Computed values

[r²SCAN+rVV10] K3PaSe4 (Cmmm, No. 65): electrons per atom (filled shells, K 3p) = 6.0, band centre from the valence band top (filled shells, K 3p) = -13.10 eV, electrons per atom (filled shells, Pa 6d) = 2.7, electrons per atom (filled shells, Pa 5f) = 1.7, band centre from the valence band top (filled shells, Pa 5f) = -0.99 eV, electrons per atom (filled shells, Se 4p) = 4.7
[DFT-r2SCAN] CrCoAl5 (P4/mmm, No. 123): electrons per atom (filled shells, Cr 3d) = 5.2, band centre from the Fermi level (filled shells, Cr 3d) = -2.12 eV, electrons per atom (filled shells, Co 3d) = 8.2, band centre from the Fermi level (filled shells, Co 3d) = -1.95 eV, electrons per atom (filled shells, Al 3p) = 2.2, band centre from the Fermi level (filled shells, Al 3p) = -3.99 eV
[DFT-r2SCAN] EuGeSbO6 (P312, No. 149): electrons per atom (filled shells, Ge 4p) = 0.9, band centre from the valence band top (filled shells, Ge 4p) = -4.26 eV, electrons per atom (filled shells, Sb 5s) = 0.7, band centre from the valence band top (filled shells, Sb 5s) = -7.69 eV, electrons per atom (filled shells, Sb 5p) = 1.1, band centre from the valence band top (filled shells, Sb 5p) = -4.36 eV
[DFT-r2SCAN] CoNi4Al5 (P4/mmm, No. 123): electrons per atom (filled shells, Co 3d) = 8.1, band centre from the Fermi level (filled shells, Co 3d) = -1.93 eV, electrons per atom (filled shells, Ni 3d) = 9.0, band centre from the Fermi level (filled shells, Ni 3d) = -2.42 eV, electrons per atom (filled shells, Al 3p) = 2.4, band centre from the Fermi level (filled shells, Al 3p) = -4.53 eV
[DFT-r2SCAN] SrPd(SeO3)2 (C2/c): electrons per atom (filled shells, Pd 4d) = 8.6, band centre from the valence band top (filled shells, Pd 4d) = -1.90 eV, electrons per atom (filled shells, Se 4p) = 2.1, band centre from the valence band top (filled shells, Se 4p) = -5.75 eV, electrons per atom (filled shells, O 2p) = 4.9, band centre from the valence band top (filled shells, O 2p) = -3.72 eV
[DFT-r2SCAN] Sr2ScTiO6 (C2/m, No. 12): electrons per atom (filled shells, Sc 3d) = 1.3, band centre from the Fermi level (filled shells, Sc 3d) = -2.45 eV, electrons per atom (filled shells, Ti 3d) = 2.0, band centre from the Fermi level (filled shells, Ti 3d) = -2.96 eV, electrons per atom (filled shells, O 2p) = 5.0, band centre from the Fermi level (filled shells, O 2p) = -1.84 eV
[r²SCAN+U] Cs2TlMo3F12 (C2/m, No. 12): electrons per atom (filled shells, Cs 5p) = 6.0, band centre from the valence band top (filled shells, Cs 5p) = -7.21 eV, electrons per atom (filled shells, Tl 6s) = 1.9, band centre from the valence band top (filled shells, Tl 6s) = -2.93 eV, electrons per atom (filled shells, Tl 6p) = 0.4, band centre from the valence band top (filled shells, Tl 6p) = -4.31 eV
[DFT-r2SCAN] Ca3Ni2In5 (P4/mbm, No. 127): electrons per atom (filled shells, Ni 3d) = 9.0, band centre from the Fermi level (filled shells, Ni 3d) = -1.60 eV, electrons per atom (filled shells, In 5s) = 1.3, band centre from the Fermi level (filled shells, In 5s) = -5.64 eV, electrons per atom (filled shells, In 5p) = 2.6, band centre from the Fermi level (filled shells, In 5p) = -2.51 eV
[r²SCAN+rVV10] CdBeTe2 (Pmc21, No. 26): electrons per atom (filled shells, Cd 4d) = 10, band centre from the valence band top (filled shells, Cd 4d) = -8.66 eV, electrons per atom (filled shells, Te 5s) = 1.6, band centre from the valence band top (filled shells, Te 5s) = -11.28 eV, electrons per atom (filled shells, Te 5p) = 4.6, band centre from the valence band top (filled shells, Te 5p) = -2.62 eV
[DFT-r2SCAN] Sr4Zn2AlSi5 (P-6m2): electrons per atom (filled shells, Zn 3d) = 10, band centre from the Fermi level (filled shells, Zn 3d) = -7.49 eV, electrons per atom (filled shells, Al 3p) = 2.5, band centre from the Fermi level (filled shells, Al 3p) = -3.19 eV, electrons per atom (filled shells, Si 3p) = 3.7, band centre from the Fermi level (filled shells, Si 3p) = -2.66 eV
[DFT-r2SCAN] Ti3Fe5B2 (P4/mbm, No. 127): electrons per atom (filled shells, Ti 3d) = 2.9, band centre from the Fermi level (filled shells, Ti 3d) = -2.16 eV, electrons per atom (filled shells, Fe 3d) = 6.9, band centre from the Fermi level (filled shells, Fe 3d) = -2.21 eV, electrons per atom (filled shells, B 2p) = 2.8, band centre from the Fermi level (filled shells, B 2p) = -4.14 eV
[r²SCAN+U] V2F7 (C2/c): electrons per atom (filled shells, V 3d) = 2.8, band centre from the valence band top (filled shells, V 3d) = -3.31 eV, electrons per atom (filled shells, F 2p) = 5.5, band centre from the valence band top (filled shells, F 2p) = -4.58 eV